DFT results

compound	symmetry	method	result
Au4ZnIn intermetallic	Imma	r²SCAN	Re εr at 633 nm wavelength -21; dielectric loss factor ε″ at 633 nm wavelength 9.6
Ba2AgN	R3m	r²SCAN+rVV10	K/μ 2.55; vl 3.01 km s⁻¹; transverse sound velocity 1.53 km s⁻¹; Debye sound velocity vD 1.71 km s⁻¹; Debye temperature 167 K; minimum lattice contribution to the thermal conductivity 0.36 W m⁻¹ K⁻¹
La4Co3Cu intermetallic	Pmm2	r²SCAN	cell volume per atom 22.9 Å3/atom
Y6Mg5Bi intermetallic	Immm	r²SCAN	width of the hyperbolic region 0.00 eV; mean interband ε″ (800–2500 nm) 27
Mn2FeB2	Cmmm	r²SCAN	elastic constant C44 131 GPa; elastic constant C55 184 GPa; elastic constant C66 146 GPa
Ca3Zn2Al4 intermetallic	C2/m	r²SCAN	σ_abs/V for a small spherical nanoparticle in water at λ = 400–700 nm 18 μm²/μm³; σ_abs/V for a small spherical nanoparticle in water at λ = 700–1350 nm 3.2 μm²/μm³
Na4BeP2	R-3m	HSE06	calculated bandgap energy 1.67 eV
Rb2KBi intermetallic	P63/mmc	r²SCAN+rVV10	calculated direct gap Eg^dir 0.34 eV; bandgap calculated with spin–orbit coupling (SOC) 0.00 eV
LiAg2LaCl6 (lithium silver lanthanum chloride)	R3	HSE06	calculated bandgap energy 4.35 eV
SrCa2Mg intermetallic	P4/mmm	r²SCAN	unscreened Drude ħω_p 4.26 eV; lowest principal unscreened plasma frequency 4.16 eV; lowest plasmon frequency 8.71 eV; plasmonic figure of merit −ε′/ε″ at 633 nm 1.8; solar energy absorption of an opaque layer 28 %; luminous transmittance of a 10 nm thick film 60 %
AsLi2PSr2	P-6m2	r²SCAN shifted to the HSE06 gap	calculated offset of the absorption onset above the band gap 0.13 eV; optical absorption edge at 10 μm⁻¹ (direct transitions only) 2.86 eV; absorption coefficient at 589 nm from direct transitions 1.2 per μm; ideal solar cell efficiency for a 0.5 μm thick absorber with direct absorption only 19.0 %
NaPbNpCl6 (sodium lead neptunium chloride)	P-31c	r²SCAN+rVV10	distance to the convex hull 86 meV per atom; cohesive energy per atom 3.90 eV atom⁻¹; ρ_calc 4.27 g/cm3; formation energy E_f calculated with spin–orbit coupling (SOC) -1.922 eV atom⁻¹
Zr4O (zirconium oxide)	Cmce	r²SCAN	Vzz(O) 0.58 ×10²¹ V/m²; quadrupole asymmetry parameter for oxygen 0.89; modulus of the oxygen nuclear quadrupole coupling e²Qq/h 0.361 MHz; frequency of the uppermost O NQR line 0.097 MHz
LaMg2Pd9 intermetallic	P4/mmm	r²SCAN	Fermi-level density of states 0.80 per eV per atom
BaMnF6 (barium manganese fluoride)	R-3m	r²SCAN+U	avg. Bader charge (Ba) 1.79 e; avg. Bader charge (Mn) 2.27 e; avg. Bader charge (F) -0.68 e
Y3Rh8Cu intermetallic	R3m	r²SCAN	Re εr at 633 nm wavelength -11; dielectric loss factor ε″ at 633 nm wavelength 29
TaNiS3 (tantalum nickel sulfide)	P21/m	r²SCAN+rVV10	bulk modulus B0 44 GPa
Sr2MnMoO6 (strontium manganese molybdenum oxide)	I4/m	r²SCAN+U	electron density-of-states effective mass 3.9 m0; effective DOS Nc (T = 300 K) 2e+20 per cm³; splitting between the lowest CB and the next like-spin CB 0.32 eV; effective mass of a hole (m*h) 2.3 m0; density-of-states mass md* for holes 3.9 m0; VB effective density of states at 300 K 1.9e+20 per cm³
Rb3LaPu2Te6 (rubidium lanthanum plutonium telluride)	C2/m	r²SCAN+rVV10	cell volume per atom 39.2 Å3/atom
Ca2In3Ga intermetallic	Pmm2	r²SCAN	ε″ (interband, 0.5 eV) 24; ε″ (interband, 0.75 eV) 10; ε″ (interband, 1 eV) 9.3; ε″ (interband, 1.25 eV) 13; ε″ (interband, 1.5 eV) 17; ε″ (interband, 2 eV) 23
CaF2	Pnma	r²SCAN shifted to the HSE06 gap	optical absorption edge at 1 μm⁻¹ (direct transitions only) 10.06 eV; calculated offset of the absorption onset above the band gap 0.04 eV; optical absorption edge at 10 μm⁻¹ (direct transitions only) 10.55 eV; absorption coefficient at 589 nm from direct transitions 0.00 per μm; ideal solar cell efficiency for a 0.5 μm thick absorber with direct absorption only 0.0 %
Sc3RuSi3 (scandium ruthenium silicide)	C2/m	r²SCAN	modulus of rigidity (G) 78.0 GPa; modulus of elasticity 193 GPa; transverse contraction ratio 0.24; ρ_calc 4.36 g/cm3; bulk modulus (K) 122 GPa; elastic anisotropy index Aᵁ 0.12
KAg2BiF8 (potassium silver bismuth fluoride)	P-1	r²SCAN shifted to the HSE06 gap	refractive index at 589 nm in a direction 35° from the a axis 1.65; refractive index for 589 nm light polarised at an angle of 50° to the b-axis 1.91; n (λ = 589 nm, E at 40° to c) 1.93
F3O2Rh2	C2/c	r²SCAN	highest spin moment in any atom-centred sphere 0.25 μB